Compound & System & Method & Remark & A_iso(¹¹⁵In) [MHz] & ¹¹⁵In hyperfine interaction along the principal axis of weakest coupling [MHz] & Principal ¹¹⁵In hyperfine coupling constant of intermediate magnitude [MHz] & Largest-magnitude principal value of the ¹¹⁵In hyperfine tensor [MHz] \\
\hline
low-density amorphous InGaZnO₄ (4.75 g/cm³) & In atom (neighbours O at 2.02, 2.04, 2.16, 2.21 and 2.41 Å; nearest metal Ga at 3.11 Å; 4.9 Å from the defect) at an O vacancy (charge +1; the missing O was bonded to 1 In and 3 Zn; nearest metals In at 2.1 Å, Zn at 2.1 Å, Zn at 2.4 Å, Zn at 3.0 Å and Zn at 3.1 Å) & LAK on r2SCAN geometries & not checked against measurements; a learned potential made the glass; it may ionize in a larger cell; the isotropic part lacks core polarization; this form is never the stable one in HSE06 & 109 & 105 & 105 & 116 \\